Simulation summary

We ran r²SCAN on r²SCAN+rVV10 geometries on an isolated slab with 6 metal-atom layers built from bulk P21/c ZrO2 in the (-111) orientation (no surface passivation, Sm incorporated on Zr sites of the second cation layer from the top, 2 per 44 Å² cell along with 1 oxygen vacancy) (remark: not checked against measurements; includes a move of the O vacancy to the surface) and found that its solution energy (taking up bixbyite Sm2O3 and giving off monoclinic ZrO2) is 0.258 eV per Sm and its change on doping in the vacuum-level step (face near the dopants minus far face) is -0.26 eV.

When a free-standing (-111) film of 6 cation layers cut from monoclinic (P21/c) Hf0.5Zr0.5O2 (Hf and Zr in alternate planes, bare, doped with 2 Sm for Hf and 1 O vacancy per 44 Å² cell, dopants in the outermost cation layer) is calculated with one-shot HSE06 on r²SCAN+rVV10 orbitals and geometries (remark: not checked against measurements), the solution energy (taking up bixbyite Sm2O3 and giving off monoclinic HfO2) is -0.446 eV per Sm.